First-principles data

Within binary-encounter-Bethe (BEB) theory on Hartree-Fock orbitals with an ωB97M-V threshold, gaseous RuEt(CO) (name: carbonyl(ethyl)ruthenium) (remark: not checked against measurements) is found to have a total ionization cross section at an incident electron energy of 8 eV of 0.0608 Å².